## Hf0.5Zr0.5O2 (polar orthorhombic, No. 29) doped with Al and P on 6.25% and 6.25% of the cation sites respectively, fully relaxed, single Hf14Zr14Al2P2O64 SQS
DFT-r2SCAN results
remark: not checked against measurements
orientationally averaged ε∞: 4.62

## Hf0.5Zr0.5O2 (polar orthorhombic, No. 29) doped with Ge and Ce on 6.25% and 6.25% of the cation sites respectively, fully relaxed, single Hf14Zr14Ge2Ce2O64 SQS
DFT-HSE06 results
remark: not checked against measurements
orientationally averaged ε∞: 4.57

## tetragonal (P42/nmc) HfO2 co-doped with 6.25 at.% Y and 3.12 at.% W (cation basis), fully relaxed, single Hf29Y2WO64 SQS
DFT-r2SCAN results
remark: not checked against measurements; the tetragonal cell is distorted, and is tetragonal only on average
orientationally averaged ε∞: 4.72

## (Sc, V) co-doped monoclinic HfO2 (P21/c) with 9.38% Sc and 9.38% V on the cation sites, fully relaxed, single Hf26Sc3V3O64 SQS
DFT (LDA) results
remark: not checked against measurements
orientationally averaged ε∞: 5.51

## (Mg, Ta) co-doped monoclinic ZrO2 (P21/c) with 6.25% Mg and 12.5% Ta on the cation sites, fully relaxed, single Zr26Ta4Mg2O64 SQS
DFT-PBEsol results
remark: not checked against measurements
orientationally averaged ε∞: 5.30

## (Al, Mo) co-doped monoclinic HfO2 (P21/c) with 12.5% Al and 6.25% Mo on the cation sites, fully relaxed, single Hf26Al4Mo2O64 SQS
r2SCAN+rVV10 results
remark: not checked against measurements
orientationally averaged ε∞: 4.66

## Mg-doped tetragonal (P42/nmc) HfO2 with Mg on 6.25% of cation sites and compensating vacancies on 3.12% of O sites, coherent with the (111) plane of the polar phase at -2% biaxial strain, in its own most stable orientation, one SQS supercell (Hf30Mg2O62)
DFT-r2SCAN results
remark: not checked against measurements; the tetragonal cell is distorted, and is tetragonal only on average
orientationally averaged ε∞: 4.46

## Pr-doped tetragonal (P42/nmc) Hf0.5Zr0.5O2 with Pr on 18.8% of cation sites and compensating vacancies on 4.69% of O sites, fully relaxed, single Hf13Zr13Pr6O61 SQS
DFT-PBEsol results
remark: not checked against measurements; the tetragonal cell is distorted, and is tetragonal only on average; the cell is held, and may deform if free; the atoms moved further after the cell was relaxed, which leaves some stress; nearer to cubic than to tetragonal
orientationally averaged ε∞: 5.20

## tetragonal (P42/nmc) Hf0.5Zr0.5O2 with Ga on 3.12% of the cation sites and P on 3.12% of the cation sites, stress-free, one quasi-random Hf15Zr15GaPO64 cell
DFT (LDA) results
remark: not checked against measurements
orientationally averaged ε∞: 5.30

## Y,H-codoped monoclinic HfO2 (P21/c) with Y on 3.12% of cation sites and H on 1.56% of anion sites, fully relaxed, single Hf31YO63H SQS
DFT (LDA) results
remark: not checked against measurements
orientationally averaged ε∞: 4.96

## polar orthorhombic (Pca21) ZrO2 with Al on 12.5% of the cation sites and compensating vacancies on 3.12% of the O sites, with the dopants filling adjacent cation planes in turn, normal to the polar phase's c axis, stress-free, Zr28Al4O62 cell
DFT-HSE06 results
remark: not checked against measurements; the polar phase is strongly distorted
orientationally averaged ε∞: 4.44

## tetragonal (P42/nmc) Hf0.5Zr0.5O2 co-doped with 6.25 at.% Al and 6.25 at.% Ta (cation basis), coherent with the (001) plane of the polar phase at 0% biaxial strain, in its own most stable orientation, one SQS supercell (Hf14Zr14Al2Ta2O64)
DFT-r2SCAN results
remark: not checked against measurements; the tetragonal cell is distorted, and is tetragonal only on average
orientationally averaged ε∞: 4.80

## (Y, W) co-doped monoclinic ZrO2 (P21/c) with 6.25% Y and 3.12% W on the cation sites, fully relaxed, single Zr29Y2WO64 SQS
DFT-PBEsol results
remark: not checked against measurements
orientationally averaged ε∞: 5.32

## Li-doped tetragonal (P42/nmc) HfO2 with Li on 6.25% of cation sites and compensating vacancies on 4.69% of O sites, fully relaxed, single Hf30Li2O61 SQS
DFT-PBEsol results
remark: not checked against measurements; the tetragonal cell is distorted, and is tetragonal only on average
orientationally averaged ε∞: 4.94